[LAK on r²SCAN geometries] a-InGaZnO4, Zn atom (bonded to 4 O; 3.18 Å from the defect) at interstitial H (charge -1; as H on metal; nearest metals Zn at 1.7 Å, In at 1.8 Å, Zn at 2.8 Å, In at 2.8 Å and Ga at 2.9 Å) (remark: such values missed their lab check; a learned potential made the glass; usually not the lowest form at this charge): nuclear quadrupole coupling constant C_Q of ⁶⁷Zn = 12.6 MHz